non-crystalline InGaZnO₄ formed by cooling at 3 kelvin per picosecond, O atom (bonded to 2 In and 2 Zn; 3.70 Å from the defect) at an O vacancy holding one H (charge -1; as H on metal; the missing O was bonded to 3 In; nearest metals In at 1.6 Å, In at 2.1 Å, In at 2.2 Å, Ga at 2.9 Å and Ga at 3.5 Å) by r2SCAN meta-GGA (remark: not checked against measurements; a learned potential made the glass; metals trap two of the electrons, and in HSE06 such forms are almost never as stable as charge +1; without the cell's charged background, about 0.2 eV higher per unit of positive charge; with the core hole its sign may differ) → initial-state oxygen 1s core-electron binding energy minus its mean value in the film without defects -0.53 eV, O 1s BE shift (initial state only, same atom, defective minus pristine) -0.33 eV